Calculated properties

crystal  symmetry  functional  remark  result
GaAl2As3  Cc  r²SCAN  signs depend on the cell's orientation  electrons' part of the Pockels coefficient (r33) 2.47 pm/V; electrons' part of the Pockels coefficient (r21) 1.69 pm/V; electrons' part of the Pockels coefficient (r62) 1.69 pm/V; electrons' part of the Pockels coefficient (r11) -1.69 pm/V; electrons' part of the Pockels coefficient (r42) -1.19 pm/V; electrons' part of the Pockels coefficient (r51) -1.19 pm/V
C₄H₁₂BKO₁₂Sr  P1  r²SCAN and r²SCAN+rVV10  signs depend on the cell's orientation  electrons' part of the Pockels coefficient (r33) -0.04 pm/V; electrons' part of the Pockels coefficient (r13) -0.28 pm/V; electrons' part of the Pockels coefficient (r22) 0.19 pm/V; electrons' part of the Pockels coefficient (r43) -0.08 pm/V; electrons' part of the Pockels coefficient (r12) 0.01 pm/V; electrons' part of the Pockels coefficient (r41) 0.23 pm/V